Compound, Symmetry, System, Method, Remark, Result, experiment
"AlN(10-10), with one NH2 on each top Al and one H on each top N", -, "band of the symmetric N-H stretch of hydrogen-bonded NH2 bonded to Al (one mode per cell) at the reacting site after the step N-H* + Hf(NMe2)4 → N-Hf(NMe2)3* + HNMe2, 0.9 nm² cell", r2SCAN+rVV10, noisy force constants; the product may have lower forms, Cartesian harmonic force constant k coupling the two atoms along their bond 39.8 eV/Å², -
interstitial C at the (211) twin boundary in θ-CuAl2, -, solute coverage 1.36 atoms/nm², r2SCAN, not checked against measurements; may include another fault beside the boundary, energy of segregation from the same kind of site in bulk CuAl2 to the most stable site (negative if bound) -0.20 eV, -
Ir(401) surface, Fm-3m, "vicinal to (100), no surface reconstruction", PBEsol, not checked against measurements, workfunction 5.35 eV, "Ir (fcc, Fm-3m): work function 5.27 eV (298 K)"
Mg at the Σ11 (113)[1-10] symmetric tilt grain boundary in fcc Al, -, "substituting on the most open Al site, one solute atom per 0.93 nm²", r2SCAN, this method missed its lab check, segregation energy from substitutional solution in bulk aluminum (negative when the solute is bound) -0.13 eV, -